Compound; Symmetry; Functional; Remark; Lowest optical phonon at the zone centre (negative if imaginary) [cm⁻¹]
TiNAt; Pmmn, #59; rev-vdW-DF2; -; 39.40
Hg₄CdSe₄Te; Imm2, #44; PET-OMat-S+D3(BJ) (machine-learned potential); -; 16.77
CaPdAl₂Ge (calcium palladium aluminum germanide); I4mm, #107; SevenNet-0 (machine-learned potential); -; 75.21
Hf-Fe-In compound Hf₂Fe₂In; P4/mbm, #127; MACE-MPA-0 (machine-learned potential); -; 69.50
Al₃Se₃S; R-3m, #166; SevenNet-0 (machine-learned potential); -; 70.01
SmInTe₂ (samarium indium telluride); R-3m, #166; PET-OMat-S (machine-learned potential); -; 48.94
Cs₂SnF₆ (cesium tin fluoride); Fm-3m, #225; DFT (PBEsol); doubtful: two programs disagree under PBEsol; 31.42
Ta₅C₆ (tantalum carbide); Cmmm, #65; PET-MAD-S 1.6 (machine-learned potential); -; 33.05
Ir-Cu-Zn-Ga compound IrCuZnGa; I-4m2, #119; PET-OMat-S (machine-learned potential); -; 74.40
Ga₂BNP₂; Cm, #8; SevenNet-l3i5 (machine-learned potential); -; 98.12
Ba-Co-Au compound Ba₄CoAu; C2/m, #12; HSE06 hybrid DFT; -; 31.51
Cd₂Ge₂Sb₃P; C2, #5; MACE-MPA-0 (machine-learned potential); -; 31.72
FeSiAl; I4mm; PET-OMat-S (machine-learned potential); -; 265.9
ScGaGe; Cmcm; DFT (PBEsol); -; 85.13
Ti-Ru-Cu compound Ti₃Ru₂Cu; P-3m1, #164; MACE-MPA-0 (machine-learned potential); -; 73.88
ScRhSn; Pnma; MACE-MPA-0 (machine-learned potential); -; 52.07